Calculated properties

We ran r2SCAN+rVV10 on the band of the Si-O stretch of OH bonded to Hf and Si (one mode per cell) at the reacting site after the step O-HfBr3* + H2S → O-HfBr2(SH)* + HBr (earlier: HfBr4 binds at O-H and loses Br as HBr) on (101) surface of α-cristobalite SiO2 with 4.9 Q³ silanols/nm² (in-plane cell area of 1.6 nm²) (remark: not checked against measurements; the product may have lower forms) and found that its per-cell infrared absorption intensity for light polarized normal to the surface is 62 km/mol.